Calculated properties

| Compound | System | Functional | Remark | Absolute IR intensity A per cell (E-field perpendicular to the surface) [km/mol] |
|---|---|---|---|---|
| amorphous SiO2 slab bearing 4.1 OH per square nanometer of surface | band of the Si-O stretch of OH bonded to Si (mixed with the motion of the slab's own bonds; the 2nd highest in wavenumber of 3 such; 2 modes per cell) at the reacting site after the step O-H* + HfCl4 → O-HfCl3* + HCl, in-plane cell area of 1.5 nm² | GGA-PBEsol | not checked against measurements; one small patch, and a learned potential made the glass; the product may have lower forms | 35 |